Simulation summary

Task: estimate the ωB97M-V//r2SCAN+rVV10 result for the reaction O-H* + Cu(dmap)2 → O-Cu(dmap)* + Hdmap (first ligand exchange; dmap = 1-dimethylamino-2-propoxo) on α-cristobalite SiO$_2$(101) surface with a single-silanol density of 4.9 nm⁻² (1.63 nm² slab cell) (remark: not checked against measurements).
Answer: adsorption energy before reaction (negative if bound) -1.91 eV, energy change on going from the separated reactants to the separated products -0.38 eV, reaction energy from separated reactants to separated products, best site found -0.72 eV, E(adsorbed products) − E(separated reactants), before desorption -1.93 eV and E$_{des}$ of the gaseous product 1.55 eV

Q: What does r2SCAN+rVV10//rev-vdW-DF2 give for O$_2$* → 2 O* on O-precovered Ir(111) (9.7 O/nm²) (simulation cell of 1.03 nm² in the surface plane) (remark: the same calculation in rev-vdW-DF2 missed its lab check on clean surfaces' barriers; the layer rearranges into a higher form than its reference, and a lower one may exist; the barrier may be too high, as the path starts above the reactants' lowest state; the search may have missed a lower arrangement of the layer)?
A: The reaction barrier measured from the adsorbed reactant is 0.38 eV.

Task: estimate the binary-encounter-Bethe (BEB) theory on Hartree-Fock orbitals with an ωB97M-V threshold result for gaseous SnHF (name: fluorohydridotin).
Answer: maximum total EI cross section 5.18 Å²

Task: estimate the r2SCAN ΔSCF on r2SCAN+rVV10 geometries result for a C atom (in C12H30HfN3; bonded to 3 H and C; one of 6 alike) of the adsorbed product of the step N-H* + Hf(NEt2)4 → N-Hf(NEt2)3* + HNEt2 on β-Si3N4(0001) with 6.0 NH2 and 6.0 NH per nm² (coverage 0.67 per nm²) (remark: its lab check passed, but had no case like this; the product may have lower forms).
Answer: C 1s binding energy (referenced to the vacuum level of the adsorbate-free surface, calibrated to one measured line) 288.85 eV

Task: estimate the r2SCAN result for a Zn atom (bonded to 4 O; 3.92 Å from the defect) at an O vacancy (charge +2; the missing O was bonded to 4 Zn; nearest metals Zn at 2.1 Å, Zn at 2.5 Å, Zn at 2.6 Å, Zn at 2.7 Å and Zn at 3.7 Å) in a-In-Zn-O (cation ratio In:Zn = 1:5) (remark: such values missed their lab check; a learned potential made the glass; includes a lasting rearrangement of the glass).
Answer: ⁶⁷Zn NQCC (C_Q) -19.8 MHz and asymmetry parameter η of the electric field gradient tensor 0.44

Task: estimate the PBEsol on r2SCAN geometries result for a Nb atom occupying a Ti lattice site in titanium disilicide (TiSi$_2$) (space group #70) (remark: not checked against measurements).
Answer: solution energy of Nb relative to bulk Nb and bulk Ti -0.03 eV

Task: estimate the r2SCAN+rVV10 on rescaled r2SCAN geometries result for a neutral Ti vacancy in Ti2CN (space group I41/amd) (removed Ti referred to the pure element) (remark: not checked against measurements).
Answer: ΔE$_f$ 5.76 eV

Task: estimate the PBEsol result for wurtzite-type GaN with scandium substituted on 41.7% of the cation sites (Ga$_{28}$Sc$_{20}$N$_{48}$ SQS (one configuration), (0001) film strained biaxially by -1%, homogeneous +P to -P or reverse switching through the layered hexagonal structure) (remark: not checked against measurements).
Answer: polarization switching barrier 300.7 meV per formula unit and end-point energy difference of the switching path (final minus initial) at fixed dopant arrangement -1.3 meV per formula unit

Task: estimate the transition-state theory on CCSD(T)//PBE0-D3(BJ) result for the gas-phase reaction TeHF → Te + HF (remark: not checked against measurements; the products need a change of spin).
Answer: decadic logarithm of k∞ in s⁻¹ at a temperature of 200 °C -7.3, decadic logarithm of k∞ in s⁻¹ at a temperature of 300 °C -3.7 and decadic logarithm of k∞ in s⁻¹ at a temperature of 400 °C -1.2

Task: estimate the ωB97X-D3(BJ) result for gaseous Al(allyl) (name: (allyl)aluminium).
Answer: net atomic charge of aluminum in the Hirshfeld scheme 0.18 e and Hirshfeld partial charge on the allyl moiety -0.18 e

Task: estimate the RPBE//r2SCAN+rVV10 result for an inhibitor layer of benzoic acid (bound by PhCOOH → C7H5O2* + ½ H2) on bare W(110) (1.48 nm² cell) (remark: r2SCAN+rVV10 missed its lab check on layers' densities and losses).
Answer: reaction energy per added molecule from 0 to 0.7 per nm² -1.72 eV, reaction energy per added molecule from 0.7 to 1.3 per nm² -1.83 eV, reaction energy per added molecule from 1.3 to 2 per nm² -1.70 eV and reaction energy per added molecule from 2 to 2.7 per nm² 0.72 eV

Task: estimate the PBEsol result for the Σ59 (553)[1-10] symmetric tilt grain boundary in bcc Mo (remark: the same calculation in r2SCAN missed its lab check).
Answer: interfacial energy of the grain boundary 2.082 J m⁻²

Q: What does DD-r2SCAN give for a Mn atom occupying a Ga lattice site in zinc-blende gallium monoarsenide (spin state with total moment 4 μB for defect charge 0 and 5 μB for defect charge -1) (remark: depends on the cell's size; such barriers missed their lab check, and real ones can be far lower)?
A: The activation barrier for capture of a hole at charge -1, Marcus model is 0.14 eV.

Task: estimate the r2SCAN+rVV10 result for Al- and Nb-codoped o-HfO$_2$ (Pca2₁), Al at 6.25% and Nb at 6.25% of the cation sublattice (fully relaxed Hf$_{28}$Al$_2$Nb$_2$O$_{64}$ supercell, one special quasi-random structure).
Answer: mean Al charge state from Bader partitioning, positive for electron loss 2.60 e, mean Hf charge state from Bader partitioning, positive for electron loss 2.73 e, mean Nb charge state from Bader partitioning, positive for electron loss 2.88 e and mean O charge state from Bader partitioning, positive for electron loss -1.37 e

Task: estimate the rev-vdW-DF2 on r2SCAN+rVV10 geometries result for lone Rh adatom on a suspended h-BN sheet, one layer thick, with a tetravacancy of one N and its three neighbours, its 6 edge atoms each saturated with one H (remark: the same calculation in r2SCAN+rVV10 missed its lab check).
Answer: binding energy at the global-minimum site with respect to the free atom, positive if bound 1.55 eV, transition-state energy relative to the isolated atom, for passage through the sheet -1.10 eV, lowest-energy-site energy with respect to an adatom on the pristine monolayer -0.22 eV and saddle-point energy for permeation through the sheet, relative to an adatom on the pristine sheet 0.23 eV

Task: estimate the r2SCAN molecular dynamics result for the recoil ejection of OH from the surface of hydroxylated monoclinic ZrO2(-111), with 4.5 bridging OH per nm² (OH with 2 O-Zr bonds to the surface given a translational kick straight out along the normal, its O starting 0.39 Å under the highest atom, in a 1.33 nm² cell at 0 K) (remark: not checked against measurements).
Answer: estimated outward kinetic energy E$_k$ retained by OH after ejection by a recoil of 7.004 eV 0.54 eV and estimated outward kinetic energy E$_k$ retained by OH after ejection by a recoil of 8.175 eV 1.66 eV

Q: What does PBEsol ΔSCF on r2SCAN geometries give for a Sn atom occupying a Hf lattice site in hafnon (hafnium(IV) silicate) (charge 0, atom: Si with 4 O at 1.62 to 1.63 Å, 3.6 Å from the defect) (remark: such values missed their lab check; the frozen core may make Si's shifts 10 to 20% too large)?
A: The E$_B$(Si 2p) − E$_B$(Si 2p, perfect crystal) is 0.06 eV.

Q: What does r2SCAN-D4//ωB97X-D3(BJ) give for the gas-phase dissociative electron attachment e⁻ + SiCl2(NEt2) → SiCl(NEt2)⁻ + Cl (remark: not checked against measurements)?
A: The E$_{th}$ (thermochemical, 0 K) is 2.60 eV.

Q: What does r2SCAN give for carborundum (SiC) (space group #186) (4H, (10-11)[-12-10] shear, all other stress components relaxed)?
A: The shortest Si–C bond length at peak stress among bonds present in the unstrained crystal is 1.8 Å and the length of the longest original Si–C bond at the stress maximum is 2.04 Å.

Task: estimate the RPBE//r2SCAN+rVV10 result for the reaction H2 → H* + H* on disordered RuO$_2$ adlayer on Ru(0001) with surface OH coverage of 3.8 per nm² (model of native RuOx on Ru) (lateral cell area: 1.57 nm²) (remark: not checked against measurements; its electronic state is in doubt; one patch of a glass that a learned potential made).
Answer: reaction energy with the products still adsorbed, referenced to the separated reactants -0.13 eV

Task: estimate the optB88-vdW//rev-vdW-DF2 result for marcasite-type ruthenium diphosphide (space group #58) (remark: not checked against measurements).
Answer: heat of formation (from solid Ru and black phosphorus) -0.60 eV per atom

Task: estimate the transition-state theory on HSE06-D3(BJ)//r2SCAN+rVV10 with a CCSD(T) cluster correction result for the etch step (*Si)(*SiH)2SiH + H2O(g) → (*SiH)2SiH(OH) + *SiH (H2O breaking the Si-Si back bond) on Si(110) surface with each topmost Si atom bonded to one H atom (periodic slab with a lateral area of 1.25 nm²) (remark: r2SCAN+rVV10 missed its lab check on barriers).
Answer: base-10 logarithm of the reaction rate in s⁻¹ per unoccupied site, starting from the gaseous reactant at 1 Torr and 25 °C -23.9, base-10 logarithm of the reaction rate in s⁻¹ per unoccupied site, starting from the gaseous reactant at 1 Torr and 250 °C -12.6, base-10 logarithm of the reaction rate in s⁻¹ per unoccupied site, starting from the gaseous reactant at 1 Torr and 600 °C -6.4 and log₁₀ of the surface reaction rate constant k (s⁻¹) from the adsorbed state at 25 °C -17.6

Task: estimate the ωB97M-V//ωB97X-D3(BJ) result for the gas-phase ligand exchange RhCl3 + BH3 → RhHCl2 + BH2Cl (remark: not checked against measurements; a ground state's spin is unsure; part of the path wasn't followed, so the barrier may be higher).
Answer: enthalpy of the singlet transition state for step 1 of 2 relative to the separated reactants at 298 K -128.4 kJ mol⁻¹

Task: estimate the r2SCAN+rVV10 result for the reaction Al (adatom) + In (top layer) → Al (top layer) + In (adatom) (an adatom's exchange into the top layer) on clean InAs (110) (1.57 nm² slab cell) (remark: not checked against measurements; its electronic state is in doubt).
Answer: activation energy 0.61 eV and reverse activation barrier E$_a$(rev) 1.48 eV

Q: What does PBEsol give for SrTiO$_3$ (perovskite, 4 f.u.) with N-for-O substitution (×2) and O vacancy (×1) (minimum-energy configuration among those sampled, fully optimized, P1 symmetry, a ≤ b ≤ c in pseudocubic notation) (remark: not checked against measurements; the cell is polar, so this may be a frozen ferroelectric's response; omits the quantum motion that keeps real SrTiO3 non-polar; includes local shifts around the defects)?
A: The P$_{ion}$ (formal charges) is 11.2 μC/cm².

Task: estimate the B3LYP-D4/C-PCM result for the hydrolytic cleavage of the B–F bond of [B(OH)$_3$–F]⁻ by aqueous acid (H$_3$O⁺) (3 more waters included explicitly, 1 mol dm⁻³ etchant, proceeds dissociatively) (remark: this method missed its lab check).
Answer: Gibbs free energy rise ΔG (25 °C, between the two barrier-defining points of ωB97M-V) 33.0 kJ mol⁻¹

Task: estimate the LAK on r2SCAN geometries result for an In atom (neighbours O at 2.07, 2.10, 2.15, 2.16, 2.23 and 2.53 Å; nearest metal Ga at 2.96 Å; 4.64 Å from the defect) at an O vacancy (charge +1; the missing O was bonded to 2 In and 1 Ga; nearest metals In at 1.9 Å, In at 2.2 Å, Ga at 2.9 Å, Ga at 3.2 Å and Zn at 3.2 Å) in a-InGaZnO$_4$ (low density, 5.53 g/cc) (remark: not checked against measurements; a learned potential made the glass; the isotropic part lacks core polarization; this form is never the stable one in HSE06).
Answer: ¹¹⁵In isotropic hyperfine coupling constant 60.9 MHz, ¹¹⁵In HFCC (smallest-magnitude principal component) 58.1 MHz, ¹¹⁵In A-tensor principal value (middle by absolute value) 58.7 MHz and ¹¹⁵In A-tensor principal value (largest by absolute value) 65.8 MHz

Task: estimate the rev-vdW-DF2 on r2SCAN+rVV10 geometries result for one Sn atom on free-standing 1L 1H-MoS$_2$ with a 21.8°-misoriented 5-7 tilt boundary with Mo-Mo bonds (remark: not checked against measurements).
Answer: permeation barrier across the sheet, referenced to the landing site 2.94 eV

Q: What does PBE0-D3(BJ)//ωB97X-D3(BJ) give for the gas-phase dissociation Al(EtCp)Me → Al(EtCp) + CH3 (remark: not checked against measurements)?
A: The bond strength (BDE, 0 K) is 1.14 eV.

Task: estimate the RPBE//rev-vdW-DF2 result for the reaction Al(N(CH3)2)2(iPr-amd)* → Al(N(CH3)2)2* + iPr-amd* on Al-terminated θ-CuAl2(001) (iPr-amd: N,N'-diisopropylacetamidinate) (remark: this method puts whole depositions too far uphill).
Answer: ΔE$_{rxn}$ (species adsorbed separately) -0.38 eV

Q: What does HSE06 give for Zr on Ge's site in diamond-cubic Ge (space group Fd-3m) (in its lowest form at each charge)?
A: The relaxation volume of the defect with charge 0 is 5.5 Å3, the rate of change of formation energy with (001) in-plane biaxial tensile strain at charge 0 is -32 meV/%, the strain sensitivity of the defect formation energy under [110] uniaxial tensile stress, signed minimum over orientations (q = 0) is -67 meV/% and the highest slope of formation energy vs. tensile strain among defect orientations, uniaxial stress along [110], charge 0 is 35 meV/%.

Q: What does B2GP-PLYP-D3(BJ)//ωB97X-D3(BJ) give for F-atom loss on electron ionization of gaseous SnF$_2$(OH)$_2$ (products: SnF(OH)$_2$⁺ + F + 2 e⁻) (remark: not checked against measurements)?
A: The E$_{th}$ (thermochemical, 0 K) is 13.36 eV.